DFT results

GaSb, hydrogen in an interstitial position (H_i), defect charge of -1 by GGA-PBEsol (remark: from a small supercell, whose images affect the defect strongly) -> minimum hydrogen–gallium separation r_min 1.66 Å, interatomic distance r between H and its 2nd–4th closest Ga atoms 2.68 Å, interatomic separation r(H-Sb) for the 3 Sb atoms closest to H 3.02 Å, hydrogen–antimony separation for the 4th to 6th closest neighbouring antimony atoms 3.18 Å